Calculated properties

transition-state theory on HSE06-D3(BJ)//r²SCAN+rVV10 run on a-Si3N4 with 4.3 NH2/nm² and 4.3 NH/nm², reaction Mo(NMe2)4 → MoC8H24N4* (in which the surface's N-Si bond parts; Mo(NMe2)4 = tetrakis(dimethylamido)molybdenum), 1.16 nm² slab cell, gas phase at 10 Pa (remark: r2SCAN+rVV10 missed its lab check on sticking probabilities; a structure isn't fully relaxed; its edge-sharing tetrahedra may be unusually reactive; one patch of a glass that a learned potential made; other bonds change too; the adsorbed and transition states count from slightly different forms of the surface; the slab has a lower form; with estimated vibrations) finished: log10 of the net rate per site in s⁻¹, ignoring competing reactions (150 °C) = -10.4, log10 of the net rate per site in s⁻¹, ignoring competing reactions (250 °C) = -9.0, log10 of the net rate per site in s⁻¹, ignoring competing reactions (350 °C) = -7.9, log10 of the net rate per site in s⁻¹, ignoring competing reactions (450 °C) = -7.4
transition-state theory on HSE06-D3(BJ)//r²SCAN+rVV10 run on amorphous SiO2 with 4.1 OH/nm², reaction Mo(cht)(CO)3 → Mo(cht)(CO)2* + CO (Mo(cht)(CO)3 = tricarbonyl(cycloheptatriene)molybdenum) at a full inhibitor layer of bis(dimethylamino)dimethylsilane (bound by SiMe2(NMe2)2 + H* → SiC4H12N* + C2H7N; 2.1 per nm²), 1.45 nm² slab cell, gas phase at 10 Pa (remark: not checked against measurements; an unconfirmed saddle; one patch of a glass that a learned potential made; other bonds change too; the slab has a lower form; with estimated vibrations) finished: log10 of the net rate per site in s⁻¹, ignoring competing reactions (150 °C) = -20.1, log10 of the net rate per site in s⁻¹, ignoring competing reactions (250 °C) = -16.5, log10 of the net rate per site in s⁻¹, ignoring competing reactions (350 °C) = -14.1
transition-state theory on r²SCAN+rVV10 run on bare (110) face of tungsten, reaction SiH2I2 → SiH2I* + I* at a full inhibitor layer of (dimethylamino)trimethylsilane (bound by SiMe3(NMe2) → SiC5H14N* + ½ H2; 2.0 per nm²), less one molecule per cell,, 1.48 nm² slab cell, gas phase at 10 Pa (remark: not checked against measurements; an upper limit; other bonds change too; with estimated vibrations) finished: log10 of the net rate per site in s⁻¹, ignoring competing reactions (250 °C) = 4.1, log10 of the net rate per site in s⁻¹, ignoring competing reactions (400 °C) = 4.1, log10 of the net rate per site in s⁻¹, ignoring competing reactions (550 °C) = 4.0